With r2SCAN on HSE06 geometries, we obtain for the Fᵢ–Hᵢ complex in monoclinic hafnium oxide (charge -1, spin 1/2, about C1 symmetry, nucleus: Hf with 7 O at 2.04 to 2.25 Å, 5.67 Å from the atom with the most spin) (remark: hardly checked against measurements for such a metal; this charge is never the stable one; the orbital term is left out, and may be large; the isotropic part lacks core polarization) an isotropic ¹⁷⁷Hf hyperfine coupling a of 14.5 MHz and an axial ¹⁷⁷Hf hyperfine coupling b (A∥ = a + 2b) of -0.33 MHz.
Calculations on interstitial H in amorphous InGaZnO4 of low density (5.53 g/cm³) (168-atom sample no. 7) with DD-PBE0 + transition-state theory with r2SCAN prefactors (remark: a learned potential made the glass; the activation energy is too high, to judge by measurements) yield a log10 of the defect's diffusivity in cm²/s (at 100 °C, Fermi level at the conduction band minimum, with trapping at charge -1) of -22.4, a log10 of the defect's diffusivity in cm²/s (at 200 °C, Fermi level at the conduction band minimum, with trapping at charge -1) of -17.9, a log10 of the defect's diffusivity in cm²/s (at 300 °C, Fermi level at the conduction band minimum, with trapping at charge -1) of -14.9 and a log10 of the defect's diffusivity in cm²/s (at 400 °C, Fermi level at the conduction band minimum, with trapping at charge -1) of -12.9.
Calculations on Sn_Ge in zinc-blende GeSi (ordered model, charge q = 0) with r²SCAN yield an on-site force constant of Sn (in any direction) of 12.5 eV/Å².
Calculations on the Ge_Si–Ge_Si complex in low quartz (silica) (charge -1, spin 1/2, about C1 symmetry, nucleus: Ge with 4 O at 1.72 to 1.75 Å, part of the defect, 2.87 Å from the atom with the most spin) with HSE06 (remark: this charge is never the stable one; the isotropic part lacks core polarization) yield an isotropic ⁷³Ge hyperfine coupling a of 2.24 MHz and an axial ⁷³Ge hyperfine coupling b (A∥ = a + 2b) of 0.36 MHz.
Calculations on a C atom (in C2H5Zn; bonded to 2 H, C and Zn) of the adsorbed product of the step ZnEt2 → ZnEt* + Et* on bare Mo(110) surface (adsorption density 0.89 nm⁻²) with r2SCAN ΔSCF on r2SCAN+rVV10 geometries (remark: its lab check passed, but had no case like this; the product may have lower forms; a charge-transfer final state, so the main line may lie higher) yield a core-level C 1s binding energy (from the Fermi level, calibrated to one measured line) of 283.15 eV.
Calculations on the reaction Ru(EtCp)2 → C14H17Ru* + H* (by C-H scission; Ru(EtCp)2 = bis(ethylcyclopentadienyl)ruthenium) at a full inhibitor layer of thiophene (bound by thiophene → C4H4S*; 2.5 per nm²) on pristine Ru(0001) (in-plane cell area 1.57 nm²) with rev-vdW-DF2//r2SCAN+rVV10 (remark: not checked against measurements) yield a transition-state energy (relative to the separated reactants) of 0.22 eV, an activation barrier (from the adsorbed state) of 1.10 eV, a shift of the transition-state energy by the inhibitor (inhibited less uninhibited surface, each at its best site) of 2.06 eV and a reaction energy (from the separated reactants to the adsorbed products) of 0.13 eV.
With r2SCAN ΔSCF on r2SCAN+rVV10 geometries, we obtain for an O atom (bonded to C; 4.2 Å above the adsorbate-free surface's top heavy atom; one of 3 alike) of intact adsorbed Mo(CO)6 on bare Si(100), with buckled dimers (p(2×2)) (coverage 0.85 per nm²) (remark: its lab check passed, but had no case like this; at best metastable, as a reacted form is lower; less sure, as electrons probably drifted into a level that the hole pulls down) a core-level O 1s binding energy (from the vacuum level of the adsorbate-free surface, calibrated to one measured line) of 538.63 eV.
With ωB97M-V/SMD//B3LYP-D4, we obtain for the second transition state in the aqueous cleavage of the Ge-O bond of Ge(OH)3-OH by HCl (3 further explicit waters, etchant at 1 mol/L, its parts already together, associative path; at this point: H transfer) a Ge-O Wiberg bond order (bond to the leaving group) of 0.51, an intrinsic atomic orbital charge on the central Ge of 1.63 e and an intrinsic atomic orbital charge on the leaving O of -0.76 e.
Calculations on t-phase ZrO₂ (P42/nmc) with 3.12% Sr (cation-site basis) and 1.56% compensating O vacancies (O-site basis) (epitaxial constraint: polar phase (001), biaxial strain -1%, orientation of lowest energy for this phase, 1 SQS, Zr₃₁SrO₆₃) with HSE06 on r2SCAN+rVV10 geometries (remark: not checked against measurements) yield a computed band gap (counting any defect levels) of 5.52 eV.
Calculations on the loss of Br⁻ from CBrI₂ on gas-phase electron attachment to leave neutral CI₂ with ωB97M-V//ωB97X-D3(BJ) (remark: not checked against measurements) yield a thermochemical threshold energy at 0 K of -0.78 eV.
With HSE06 on r2SCAN geometries, we obtain for an O atom (bonded to 4 In; 2.94 Å from the defect) at interstitial H (charge -1; as H on metal; nearest metals In at 1.9 Å, In at 1.9 Å, In at 2.7 Å, In at 2.7 Å and In at 3.4 Å) in amorphous In₂O₃ (remark: such values missed their lab check; a learned potential made the glass; usually not the lowest form at this charge; includes a lasting rearrangement of the glass; the sign means little, as η is near 1) a quadrupole coupling C_Q of ¹⁷O of 1.94 MHz.